DFT results

BaLaPt2Zn2 (#164); r²SCAN; single-crystal elastic constant C11: 102 GPa; single-crystal elastic constant C12: 84.4 GPa; single-crystal elastic constant C13: 49.3 GPa; single-crystal elastic constant C33: 72.8 GPa; single-crystal elastic constant C44: 17.4 GPa; single-crystal elastic constant C14: 1.7 GPa
NaCa2TcN4 (#31); r²SCAN; electron band mass: 2.10 mₑ
Mg2NiWO6 (#146); HSE; max abs(m) in Ni atomic spheres: 1.71 μB
GaBi (#2); r2SCAN+rVV10; atomic volume: 27.5 Å³ per atom